Simulation summary

Crystal  Space group  Case  Theory  Remark  Result
(010) monoclinic ZrTi2Nb6 surface  C2/m, no. 12  thickness t = 9.2 Å  DFT-PBEsol  -  surface energy σ 2.1 J/m2
zinc blende CdS  F-43m, no. 216  Pd substitutional on Cd, 1/16 substitution  DFT (LDA)  doubtful: it includes the strain energy of another functional's geometry  substitution energy 2.4 eV
trigonal Be2Zn4SSe5  P3m1, no. 156  neutral S-on-Se antisite defect (site 4 of 5), 48-atom supercell, referenced to the pure elements  DFT-PBEsol  -  formation energy -0.5 eV
(11-20) trigonal YGaGe surface  P3m1, no. 156  thickness t = 8.2 Å  r2SCAN+D3(BJ)-ATM  -  work function Φ 4.2 eV
(001) tetragonal Ba2MnO4 surface  I4/mmm, no. 139  thickness t = 13.1 Å  HSE03  not the ground state; doubtful  calculated Eg 0.3 eV
orthorhombic KLiCu2Br4  I222, no. 23  -  vdW-DF3-opt2  -  hole eff. mass (directional harmonic avg.) 1.253 m_e
Mg2Ga  R32  (10-10) surface, 4.6 Å film  AM05  doubtful  density of states within about 0.2 eV of the Fermi energy 0.470 states/eV per atom
Pd4Pt2AlIn  I4/mmm  -  SevenNet-0 (machine-learned potential)  -  VRH shear modulus G 46.26 GPa; aggregate Young's modulus Y (VRH) 127.7 GPa; Γ-point frequency of the computational cell's topmost phonon branch 188.3 cm^-1; ΔE_mix vs. Fm-3m Pd6AlIn and Fm-3m Pt6AlIn -20.70 meV atom⁻¹; Poisson's ratio (Voigt–Reuss–Hill average) 0.380; vL (polycrystal) 4.357 km/s
trigonal In7Sn2  P-31m, no. 162  neutral native In interstitial, 27-site supercell, μ_In at the In-rich limit  hybrid DFT (HSE06)  doubtful: it includes the strain energy of another functional's geometry  formation energy 1.7 eV
SnGe6Si  Cm  -  DFT (r2SCAN)  -  unit-cell parameter a 7.051 Å; lattice parameter b 4.071 Å; c 26.77 Å
trigonal Ag3In4Sn  P3m1, no. 156  Pb substitutional on Sn, 1/4 substitution  mBEEF  doubtful: the cells may differ in a second way, such as a distortion that only some of them made, so their differences needn't come from the stated change  density of states within about 0.4 eV of the Fermi energy 0.369 states/eV per atom
orthorhombic CaSn2S5  Pmmn, no. 59  2D sheet, 3 ML  N12  -  hole eff. mass (directional harmonic avg.) 0.777 m_e